Calculated properties

At the PBEsol level, the (010) surface of InPb [C2/m] (10.3 Å film) shows a calculated E$_{gap}$ of 0.0 eV. As measured, bulk InPb (phase not stated) has a band gap of 0 eV (a metal, no gap). At the PBEsol level, BeZn$_3$S$_3$Se (11$\bar{2}$0) [P3m1] (7.5-Å-thick slab) shows a mean nearest-neighbour (NN) spacing of 2.208 Å, a slab thickness d between the centres of the outermost atoms of 6.343 Å and a shortest interatomic distance d$_{min}$ of 2.039 Å. According to PBEsol, a nanosheet of TaWMo$_2$Se$_8$ has a formation energy per atom of -0.7 eV/atom. At the r²SCAN level, TiGeO$_4$ (0 1 0) [Cmmm] (12.9-Å-thick slab) shows an EA of 6.4 eV.